DFT results

According to PET-OMat-S (machine-learned potential), RuVSi [F-43m] has a formation energy of -0.26 eV per atom.